DFT results

[r2SCAN meta-GGA] amorphous oxide with a metal composition of In:Ga:Zn = 2:3:1, Ga atom (bonded to 4 O and 1 H; to 5 O without the defect; 1.85 Å from the defect) at an O vacancy holding two H (charge 0; as two H on metals; the missing O was bonded to 1 In and 2 Ga; nearest metals In at 1.9 Å, Ga at 2.0 Å, Ga at 2.5 Å, Ga at 3.2 Å and Ga at 3.6 Å) (remark: not checked against measurements; a learned potential made the glass; includes a lasting rearrangement of the glass; with the core hole its sign may differ): initial-state Ga 1s binding-energy shift (relative to its element's mean in the defect-free film) = 0.24 eV, initial-state Ga 1s binding-energy shift (relative to the same atom without the defect) = -0.02 eV
[r2SCAN meta-GGA] amorphous oxide with a metal composition of In:Ga:Zn = 10:1:1, Ga atom (bonded to 6 O; to 5 O without the defect; 2.84 Å from the defect) at interstitial H (charge -1; as a hydroxyl; nearest metals In at 2.5 Å, In at 2.7 Å, In at 2.8 Å, Ga at 2.8 Å and Ga at 2.9 Å) (remark: not checked against measurements; a learned potential made the glass; it may ionize in a larger cell; metals trap two of the electrons, and in HSE06 such forms are almost never as stable as charge +1; without the cell's charged background, about 0.2 eV higher per unit of positive charge; with the core hole its sign may differ): initial-state Ga 1s binding-energy shift (relative to its element's mean in the defect-free film) = -0.36 eV, initial-state Ga 1s binding-energy shift (relative to the same atom without the defect) = -0.25 eV
[r2SCAN meta-GGA] a-Ga₂O₃, Ga atom (bonded to 4 O; to 6 O without the defect; 3.90 Å from the defect) at interstitial H (charge -1; as a hydroxyl; nearest metals Ga at 2.4 Å, Ga at 2.6 Å, Ga at 2.6 Å, Ga at 2.7 Å and Ga at 2.8 Å) (remark: not checked against measurements; a learned potential made the glass; metals trap two of the electrons; includes a lasting rearrangement of the glass; without the cell's charged background, about 0.2 eV higher per unit of positive charge; with the core hole its sign may differ): initial-state Ga 1s binding-energy shift (relative to its element's mean in the defect-free film) = 0.45 eV, initial-state Ga 1s binding-energy shift (relative to the same atom without the defect) = 0.35 eV
[r2SCAN meta-GGA] amorphous In-Ga-Zn oxide (In:Ga:Zn = 3:2:1), Ga atom (bonded to 4 O; 3.88 Å from the defect) at an O vacancy (charge +2; the missing O was bonded to 1 In, 1 Ga and 1 Zn; nearest metals In at 2.2 Å, Ga at 2.5 Å, Zn at 2.7 Å, Zn at 2.7 Å and In at 3.5 Å) (remark: not checked against measurements; a learned potential made the glass; without the cell's charged background, about 0.2 eV higher per unit of positive charge; with the core hole its sign may differ): initial-state Ga 1s binding-energy shift (relative to its element's mean in the defect-free film) = -0.08 eV, initial-state Ga 1s binding-energy shift (relative to the same atom without the defect) = -0.04 eV
[r2SCAN meta-GGA] gallium zinc oxide (amorphous, 2 Ga per 1 Zn), Ga atom (bonded to 4 O; 3.40 Å from the defect) at interstitial H (charge -1; as H on metal; nearest metals Ga at 1.6 Å, Zn at 1.8 Å, Zn at 3.0 Å, Ga at 3.4 Å and Ga at 3.4 Å) (remark: not checked against measurements; a learned potential made the glass; usually not the lowest form at this charge; without the cell's charged background, about 0.2 eV higher per unit of positive charge; with the core hole its sign may differ): initial-state Ga 1s binding-energy shift (relative to its element's mean in the defect-free film) = -0.44 eV, initial-state Ga 1s binding-energy shift (relative to the same atom without the defect) = -0.18 eV
[r2SCAN meta-GGA] gallium zinc oxide (amorphous, 1 Ga per 1 Zn), Ga atom (neighbours O at 1.82, 1.84, 1.85 and 1.85 Å; nearest metal Ga at 2.94 Å; 2.8 Å from the defect) at interstitial H (charge +1; as a hydroxyl; nearest metals Ga at 2.4 Å, Zn at 2.7 Å, Ga at 2.8 Å, Zn at 2.8 Å and Ga at 3.4 Å) (remark: not checked against measurements; a learned potential made the glass; without the cell's charged background, about 0.2 eV higher per unit of positive charge; with the core hole its sign may differ): initial-state Ga 1s binding-energy shift (relative to its element's mean in the defect-free film) = 0.27 eV, initial-state Ga 1s binding-energy shift (relative to the same atom without the defect) = 0.55 eV
[r2SCAN meta-GGA] amorphous oxide with a metal composition of In:Ga:Zn = 1:2:1, Ga atom (neighbours O at 1.85, 1.86 and 1.87 Å; H at 1.56 Å; nearest metal In at 3.12 Å; 1.56 Å from the defect) at interstitial H (charge -1; as H on metal; nearest metals Ga at 1.6 Å, Zn at 2.6 Å, Ga at 2.8 Å, Zn at 2.9 Å and In at 3.0 Å) (remark: not checked against measurements; a learned potential made the glass; usually not the lowest form at this charge; includes a lasting rearrangement of the glass; without the cell's charged background, about 0.2 eV higher per unit of positive charge; with the core hole its sign may differ): initial-state Ga 1s binding-energy shift (relative to its element's mean in the defect-free film) = -0.46 eV, initial-state Ga 1s binding-energy shift (relative to the same atom without the defect) = -0.34 eV
[r2SCAN meta-GGA] amorphous In-Ga oxide (In:Ga = 1:2), Ga atom (bonded to 4 O; 2.52 Å from the defect) at an O vacancy holding two H (charge +2; as one H on metal and a hydroxyl; the missing O was bonded to 2 Ga; nearest metals Ga at 1.8 Å, Ga at 2.0 Å, Ga at 2.7 Å, In at 3.3 Å and In at 3.5 Å) (remark: not checked against measurements; a learned potential made the glass; without the cell's charged background, about 0.2 eV higher per unit of positive charge; with the core hole its sign may differ): initial-state Ga 1s binding-energy shift (relative to its element's mean in the defect-free film) = -0.02 eV, initial-state Ga 1s binding-energy shift (relative to the same atom without the defect) = 0.16 eV
[r2SCAN meta-GGA] amorphous oxide with a metal composition of In:Ga:Zn = 1:1:2, Ga atom (neighbours O at 1.82, 1.82, 1.86 and 1.88 Å; nearest metal In at 2.95 Å), quenched structure 7, no defects (remark: not checked against measurements; a learned potential made the glass): initial-state Ga 1s binding-energy shift (relative to its element's mean in the defect-free film) = -0.14 eV
[r2SCAN meta-GGA] amorphous InGaZnO4, Ga atom (bonded to 4 O; 2.80 Å from the defect) at an O vacancy holding one H (charge -1; as H on metal; the missing O was bonded to 1 In, 2 Ga and 1 Zn; nearest metals Ga at 1.5 Å, Zn at 1.7 Å, In at 2.4 Å, Ga at 2.5 Å and Ga at 2.9 Å) (remark: not checked against measurements; a learned potential made the glass; it may ionize in a larger cell; metals trap two of the electrons, and in HSE06 such forms are almost never as stable as charge +1; without the cell's charged background, about 0.2 eV higher per unit of positive charge; with the core hole its sign may differ): initial-state Ga 1s binding-energy shift (relative to its element's mean in the defect-free film) = 0.03 eV, initial-state Ga 1s binding-energy shift (relative to the same atom without the defect) = 0.08 eV
[r2SCAN meta-GGA] amorphous In-Ga-Zn oxide (In:Ga:Zn = 2:1:1), Ga atom (neighbours O at 1.81, 1.83, 1.83 and 1.86 Å; nearest metal Zn at 2.75 Å), defect-free, quenched sample 8 (remark: not checked against measurements; a learned potential made the glass): initial-state Ga 1s binding-energy shift (relative to its element's mean in the defect-free film) = -0.48 eV
[r2SCAN meta-GGA] indium gallium oxide (amorphous, 1 In per 5 Ga), Ga atom (bonded to 4 O; 3.14 Å from the defect) at an O vacancy holding one H (charge -1; as H on metal; the missing O was bonded to 1 In and 2 Ga; nearest metals Ga at 1.7 Å, In at 1.9 Å, Ga at 2.1 Å, Ga at 3.1 Å and Ga at 3.6 Å) (remark: not checked against measurements; a learned potential made the glass; metals trap two of the electrons, and in HSE06 such forms are almost never as stable as charge +1; without the cell's charged background, about 0.2 eV higher per unit of positive charge; with the core hole its sign may differ): initial-state Ga 1s binding-energy shift (relative to its element's mean in the defect-free film) = -0.05 eV, initial-state Ga 1s binding-energy shift (relative to the same atom without the defect) = -0.40 eV
[r2SCAN meta-GGA] indium gallium oxide (amorphous, 1 In per 1 Ga), Ga atom (bonded to 4 O; 3.07 Å from the defect) at an O vacancy (charge +2; the missing O was bonded to 2 In and 1 Ga; nearest metals In at 1.9 Å, In at 2.3 Å, Ga at 2.6 Å, Ga at 3.1 Å and In at 3.2 Å) (remark: not checked against measurements; a learned potential made the glass; without the cell's charged background, about 0.2 eV higher per unit of positive charge; with the core hole its sign may differ): initial-state Ga 1s binding-energy shift (relative to its element's mean in the defect-free film) = -0.08 eV, initial-state Ga 1s binding-energy shift (relative to the same atom without the defect) = 0.02 eV
[r2SCAN meta-GGA] amorphous oxide with a metal composition of In:Ga:Zn = 3:1:1, Ga atom (neighbours O at 1.81, 1.82, 1.89 and 1.95 Å; nearest metal In at 3.00 Å), quenched structure 6, no defects (remark: not checked against measurements; a learned potential made the glass): initial-state Ga 1s binding-energy shift (relative to its element's mean in the defect-free film) = 0.36 eV
[r2SCAN meta-GGA] gallium zinc oxide (amorphous, 5 Ga per 1 Zn), Ga atom (neighbours O at 1.92, 1.93, 2.01 and 2.09 Å; H at 1.55 Å; nearest metal Ga at 2.87 Å; 1.55 Å from the defect) at interstitial H (charge -1; as H on metal; nearest metals Ga at 1.6 Å, Ga at 2.3 Å, Ga at 2.6 Å, Ga at 3.0 Å and Ga at 3.2 Å) (remark: not checked against measurements; a learned potential made the glass; usually not the lowest form at this charge; without the cell's charged background, about 0.2 eV higher per unit of positive charge; with the core hole its sign may differ): initial-state Ga 1s binding-energy shift (relative to its element's mean in the defect-free film) = -0.27 eV, initial-state Ga 1s binding-energy shift (relative to the same atom without the defect) = -0.50 eV
[r2SCAN meta-GGA] amorphous Ga-Zn oxide (Ga:Zn = 1:2), Ga atom (neighbours O at 1.86, 1.89, 2.07 and 2.10 Å; H at 1.67 Å; nearest metal Zn at 2.83 Å; 1.67 Å from the defect) at an O vacancy holding one H (charge +1; as H on metal; the missing O was bonded to 1 Ga and 3 Zn; nearest metals Ga at 1.9 Å, Zn at 2.0 Å, Zn at 2.5 Å, Zn at 2.6 Å and Zn at 3.5 Å) (remark: not checked against measurements; a learned potential made the glass; without the cell's charged background, about 0.2 eV higher per unit of positive charge; with the core hole its sign may differ): initial-state Ga 1s binding-energy shift (relative to its element's mean in the defect-free film) = 0.51 eV, initial-state Ga 1s binding-energy shift (relative to the same atom without the defect) = 0.07 eV